1. Sn2NiF6 (P-3), sheet, 2 layers: DFT-HSE06 conduction band minimum below the vacuum level 2.83 eV
2. barium nickelate (P63mc, No. 186), Se_{Ni} defect, 1 in 6: PBEsol+U cell spin magnetic moment 2 Bohr magnetons, maximum local spin moment 1.707 Bohr magnetons
3. CsRb$_{3}$Sr$_{4}$Sb$_{4}$ (I4mm): DFT-r2SCAN average volume per atom 46.7 Å3/atom
4. USb$_{2}$ (P4/nmm), point defect Pb$_{\mathrm{Sb}}$ (8-fold site), 1/16 substitution: DFT-PBEsol substitutional energy 0.72 eV
5. Nb$_{2}$Rh$_{3}$Zn(1 1 0) slab (P4/mmm), thickness t = 8.1 Å: DFT-HSE06 E$_{vac}$ − E$_{F}$ 4.51 eV
6. IrPt$_{4}$Ni$_{5}$ (P4/mmm), point defect Pd$_{\mathrm{Pt}}$ (site 2 of 2), dopant: Pd, 25%: TASK N(E) within ~0.4 eV of E$_{F}$ 1.100 states/eV per atom, spin polarization near E$_{F}$ -56.93 %, cell spin magnetic moment 6.816 Bohr magnetons, maximum local spin moment 0.974 Bohr magnetons
7. HfSb$_{3}$ (Cmcm): DFT-PBEsol N(E) within ~0.4 eV of E$_{F}$ 0.395 states/eV per atom, G$_{H}$ 49.02 GPa, polycrystalline Young's modulus (Hill) 123.4 GPa, highest Γ-point phonon frequency of the simulation cell 187.5 1/cm, Poisson's ratio ν$_{H}$ in the Hill approximation 0.259, longitudinal wave velocity of the polycrystalline aggregate 3.991 km/s
8. Fr$_{4}$AuCl$_{3}$ (Cmmm), point defect Fr$_{\mathrm{i}}^{0}$, 32-atom cell, chemical potentials of the pure elements: DFT-PBEsol defect formation energy 1.43 eV
9. Ti$_{3}$Fe$_{3}$AsP$_{2}$ (P$\bar{6}$2m): DFT-HSE06 (remark: doubtful: it includes the strain energy of another functional's geometry) excess enthalpy over a mechanical mixture of P$\bar{6}$2m TiFeP and P$\bar{6}$2m TiFeAs 5.524 meV atom⁻¹
10. Zr$_{5}$SnGe$_{2}$ (Fmmm), point defect Sb$_{\mathrm{Ge}}$, 1/8 substitution: DFT-HSE06 N(E) within ~0.4 eV of E$_{F}$ 0.702 states/eV per atom
11. Sr$_{2}$Mg$_{3}$GaSn$_{4}$ (P$\bar{4}$m2), point defect Ga$_{\mathrm{Sn}}^{0}$ (site 2 of 3), 30-atom cell, chemical potentials of the pure elements: PET-OMAD-S (machine-learned potential) defect formation energy 0.20 eV
12. K$_{3}$BAs$_{2}$ (C2/c), point defect Te$_{\mathrm{As}}$, 1/8 substitution: r2SCAN+D3(BJ)-ATM calculated ε(lowest unoccupied) − ε(highest occupied) 0.721 eV